Ag2GaAl3 (space group P21/m)
functional: r²SCAN
closest Ag–Al contact distance: 2.63 Å
closest Ag–Ga contact distance: 2.64 Å

CaPd2Ga2 (space group I4/mmm, tetragonal)
functional: r²SCAN
closest Pd–Ga contact distance: 2.51 Å
closest Ca–Ga contact distance: 3.23 Å